PET-OMAD-S (machine-learned potential) predicts that In₃Ga₂P₃As₂ in Imm2, No. 44 has a formation energy of -0.2 eV/atom. MS2 predicts that Co2NiGe6 in P-3m1 (remark: doubtful: it includes the strain energy of another functional's geometry) has a formation energy of -0.2 eV/atom. DFT-LDA gives NaCd₄P₃ in R-3m, No. 166 a formation energy of -0.1 eV/atom. MACE-MPA-0 (machine-learned potential) predicts that AuInFe4Se8 in F-43m has a formation energy of -0.2 eV/atom.